crystal & case & functional & remark & result \\
\hline
adsorbate-free Cu(111) & surface Cu atom (bonded to H and 9 Cu, and to B of the adsorbate; 0.1 Å above the adsorbate-free surface's top heavy atom) beside the adsorbed product of the step B2H6 → H* + B2H5* (B2H6 dissociates at its B-H bond), coverage 1.14 per nm² & r2SCAN ΔSCF on r2SCAN+rVV10 geometries & its lab check passed, but had no case like this; the product may have lower forms & binding energy of the Cu 2p3/2 photoemission line (zero at the Fermi level, calibrated using one measured line) 932.86 eV; Cu 2p3/2 binding energy shift relative to the substrate peak 0.06 eV; Cu 2p3/2 CLS in the initial-state approximation, relative to the substrate peak 0.15 eV; final-state (screening) contribution to the Cu 2p3/2 binding energy shift from the substrate line -0.09 eV \\
bare (111) face of Cu2O & surface Cu atom (bonded to O, and to Cl of the adsorbate; 0.8 Å below the adsorbate-free surface's top heavy atom; one of 2 alike) beside reacted Si2Cl6 (split into Cl4Si2 (on Cu and O) and 2 × Cl (on Cu)), coverage 0.81 per nm² & r2SCAN ΔSCF on r2SCAN+rVV10 geometries & its lab check passed, but had no case like this; another termination may be more stable; the surface is metastable, as it has a lower form; its calibration, in a metal, may not carry over; other products may be lower; less sure for a transition metal in a compound & Cu 2p3/2 core-level binding energy (CLBE, from the surface's pre-adsorption vacuum level, aligned to one measured peak) 937.48 eV \\